crystal  case  theory  remark  result
subsurface interstitial F under the Sc-terminated ScSi(010) surface  axes c < a < b, 1.7 F atoms/nm², most stable site up to 2.15 Å deep  rev-vdW-DF2  run without spin, though it may be magnetic; metastable, as a structure with a displaced host atom lies lower  height of F above the clean surface's top atoms -2.11 Å; distance from F to the nearest Si 1.91 Å; distance from F to the nearest Sc 2.14 Å; Bader charge of F -0.96 e
F in-diffusion saddle point for the Si termination of PtSi(011)  axes b < a < c, the most weakly bound atom of an adsorbed layer of 10.1 F atoms/nm² (8 per cell), with the others left on the surface, between its most stable site on the surface and that up to 2.37 Å deep  rev-vdW-DF2  the layer reconstructs the surface, and other reconstructions may be lower; the saddle leads to a state with a displaced host atom; the saddle leads to a state with another adatom moved  height of F above the clean surface's top atoms -2.42 Å; distance from F to the nearest Si 1.71 Å; distance from F to the nearest other F of the layer 4.84 Å; Bader charge of F -0.88 e